compound	case	theory	remark	result
polar Pca2_1 Hf0.5Zr0.5O2(001) slab between two RuAl(110) electrodes held at the same potential	8 cation planes thick, ordered alloy, CsCl-type RuAl strained to fit the film, abrupt single-domain model, polarization counted from cubic fluorite, with 1/2 O removed for each outermost cation at its top interface, polarized toward the top interface, at the interface that the polarization points away from	r²SCAN+rVV10	not checked against measurements	distance between the film's outermost cation plane and the first electrode plane 2.72 Å; buckling Δz of the first electrode plane 0.27 Å; Q_Bader/A of the electrode's nearer half 4.04 e/nm²; average net Bader charge of the outermost O in the film -1.40 e; maximum protrusion of film oxygen beyond the film's outermost cations 1.57 Å
the reaction N2H4* → 2 NH2* on Ru(0001) precovered with 2.9 CH2CHCH2 per nm²	1.02 nm² cell	harmonic transition-state theory on rev-vdW-DF2	this method missed its lab check on clean surfaces' barriers	log10 of the rate constant of the forward reaction in s⁻¹ at 200 °C 10.1; log10 of the rate constant of the forward reaction in s⁻¹ at 300 °C 10.6; log10 of the rate constant of the forward reaction in s⁻¹ at 400 °C 11.0; log10 of the site-normalized backward rate constant in s⁻¹ at unit coverages, 300 °C -7.4